DFT results

interstitial O at the Σ5 (310)[001] symmetric tilt grain boundary in θ-CuAl2, A = 0.91 nm² per solute; DFT (PBEsol) (remark: not checked against measurements); energy of the solute at its most stable segregation site minus that at an interstitial site in bulk CuAl₂ -0.17 eV